r2SCAN+rVV10 gives Bi4As3S (Pm) a 11 component of the elastic stiffness tensor in Voigt notation of 57.8 GPa, a 12 component of the elastic stiffness tensor in Voigt notation of 27.6 GPa, a 13 component of the elastic stiffness tensor in Voigt notation of 35.2 GPa, a 22 component of the elastic stiffness tensor in Voigt notation of 80.2 GPa, a 23 component of the elastic stiffness tensor in Voigt notation of 55.7 GPa and a 33 component of the elastic stiffness tensor in Voigt notation of 56.7 GPa. r²SCAN gives Sc2Ti3Ga4 (P21/c) a 44 component of the elastic stiffness tensor in Voigt notation of 60.1 GPa, a 55 component of the elastic stiffness tensor in Voigt notation of 58.7 GPa, a 66 component of the elastic stiffness tensor in Voigt notation of 73.6 GPa, a 15 component of the elastic stiffness tensor in Voigt notation of -1.3 GPa, a 25 component of the elastic stiffness tensor in Voigt notation of -10.1 GPa and a 35 component of the elastic stiffness tensor in Voigt notation of 2.1 GPa.